* hexagonal cadmium selenide: WC (remark: doubtful: it includes the strain energy of another functional's geometry) energy relative to zinc blende 0.90 meV/atom